PET-MAD-S 1.6 (machine-learned potential) run on ordered In0.5Ga0.5Sb0.5As0.5 (#129) finished: lowest optical phonon at the zone centre (negative if imaginary) = 35.60 cm⁻¹
MS1 run on Rh4MnTa3 (#139) finished: density of states within about 0.2 eV of the Fermi level = 0.699 states/eV per atom, spin polarisation near the Fermi level = -12.07 %, largest spin moment on one atom = 3.574 μB